Simulation summary

Q: What does DFT (r2SCAN) give for the Sc-Zr-Rh-Zn compound Sc2ZrRh4Zn [R-3m]?
A: The states at the Fermi level per eV per atom of its element (Sc 3d) is 0.24, the states at the Fermi level per eV per atom of its element (Zr 4d) is 0.33, the states at the Fermi level per eV per atom of its element (Rh 4d) is 0.17 and the states at the Fermi level per eV per atom of its element (Zn 3d) is 0.005.

Task: estimate the DFT (r2SCAN) result for CuTi3S6 (copper titanium sulfide) [R-3].
Answer: states at the Fermi level per eV per atom of its element (Cu 3d) 0.15, states at the Fermi level per eV per atom of its element (Ti 3d) 0.96 and states at the Fermi level per eV per atom of its element (S 3p) 0.11

Task: estimate the DFT (r2SCAN) result for YMn6As4 (yttrium manganese arsenide) [P-6m2].
Answer: states at the Fermi level per eV per atom of its element (Y 4d) 0.30, states at the Fermi level per eV per atom of its element (Mn 3d) 0.48, states at the Fermi level per eV per atom of its element (As 4s) 0.014 and states at the Fermi level per eV per atom of its element (As 4p) 0.12

Task: estimate the DFT (r2SCAN) result for the Hf-Bi compound Hf7Bi [I4/mmm].
Answer: states at the Fermi level per eV per atom of its element (Hf 5d) 0.89, states at the Fermi level per eV per atom of its element (Bi 6s) 0.039 and states at the Fermi level per eV per atom of its element (Bi 6p) 0.094

Task: estimate the DFT (r2SCAN) result for Mg6Pt5Zn [P2/m].
Answer: states at the Fermi level per eV per atom of its element (Pt 5d) 0.18 and states at the Fermi level per eV per atom of its element (Zn 3d) 0.006

Q: What does DFT (r2SCAN) give for Sc3PTe [P21/m]?
A: The states at the Fermi level per eV per atom of its element (Sc 3d) is 0.77, the states at the Fermi level per eV per atom of its element (P 3p) is 0.043, the states at the Fermi level per eV per atom of its element (Te 5s) is 0.005 and the states at the Fermi level per eV per atom of its element (Te 5p) is 0.048.

Task: estimate the DFT (r2SCAN) result for La2IrAgGe4 (lanthanum iridium silver germanide) [Amm2].
Answer: states at the Fermi level per eV per atom of its element (La 5d) 0.36, states at the Fermi level per eV per atom of its element (La 4f) 0.076, states at the Fermi level per eV per atom of its element (Ir 5d) 0.35, states at the Fermi level per eV per atom of its element (Ag 4d) 0.070, states at the Fermi level per eV per atom of its element (Ge 4s) 0.034 and states at the Fermi level per eV per atom of its element (Ge 4p) 0.23

Task: estimate the DFT (r2SCAN) result for Rb3CoAg2H9 (rubidium cobalt silver hydride) [R-3m].
Answer: states at the Fermi level per eV per atom of its element (Co 3d) 0.75, states at the Fermi level per eV per atom of its element (Ag 4d) 0.31 and states at the Fermi level per eV per atom of its element (H 1s) 0.14

Task: estimate the DFT (r2SCAN) result for the Hf-Nb-Sn compound HfNb6Sn6 [P6/mmm].
Answer: states at the Fermi level per eV per atom of its element (Hf 5d) 0.47, states at the Fermi level per eV per atom of its element (Nb 4d) 0.66, states at the Fermi level per eV per atom of its element (Sn 5s) 0.010 and states at the Fermi level per eV per atom of its element (Sn 5p) 0.079

Task: estimate the DFT (r2SCAN) result for SrLaRu2Si2 [P4mm].
Answer: states at the Fermi level per eV per atom of its element (Sr 4d) 0.94, states at the Fermi level per eV per atom of its element (La 5d) 0.87, states at the Fermi level per eV per atom of its element (La 4f) 0.059, states at the Fermi level per eV per atom of its element (Ru 4d) 0.40 and states at the Fermi level per eV per atom of its element (Si 3p) 0.25

Q: What does DFT (r2SCAN) give for Cu2SbAs [Amm2]?
A: The states at the Fermi level per eV per atom of its element (Cu 3d) is 0.14, the states at the Fermi level per eV per atom of its element (Sb 5s) is 0.050, the states at the Fermi level per eV per atom of its element (Sb 5p) is 0.50, the states at the Fermi level per eV per atom of its element (As 4s) is 0.043 and the states at the Fermi level per eV per atom of its element (As 4p) is 0.43.

Task: estimate the DFT (r2SCAN) result for Sc7Pt3 [P63mc].
Answer: states at the Fermi level per eV per atom of its element (Sc 3d) 1.35 and states at the Fermi level per eV per atom of its element (Pt 5d) 0.15

Q: What does DFT (r2SCAN) give for B2 TiPt [Pm-3m]?
A: The states at the Fermi level per eV per atom of its element (Ti 3d) is 1.76 and the states at the Fermi level per eV per atom of its element (Pt 5d) is 0.46.

Q: What does DFT (r2SCAN) give for the La-Rh-Ga compound La4Rh2Ga [Cc]?
A: The states at the Fermi level per eV per atom of its element (La 5d) is 0.86, the states at the Fermi level per eV per atom of its element (La 4f) is 0.091, the states at the Fermi level per eV per atom of its element (Rh 4d) is 0.24, the states at the Fermi level per eV per atom of its element (Ga 4s) is 0.025 and the states at the Fermi level per eV per atom of its element (Ga 4p) is 0.58.

Q: What does DFT (r2SCAN) give for the Ag-Zn-Al compound Ag4Zn3Al [P4/mmm]?
A: The states at the Fermi level per eV per atom of its element (Ag 4d) is 0.035, the states at the Fermi level per eV per atom of its element (Zn 3d) is 0.004 and the states at the Fermi level per eV per atom of its element (Al 3p) is 0.27.

Task: estimate the DFT (r2SCAN) result for the Sr-Ni-Rh-Cu compound SrNiRhCu [R3m].
Answer: states at the Fermi level per eV per atom of its element (Sr 4d) 0.096, states at the Fermi level per eV per atom of its element (Ni 3d) 0.89, states at the Fermi level per eV per atom of its element (Rh 4d) 0.87 and states at the Fermi level per eV per atom of its element (Cu 3d) 0.23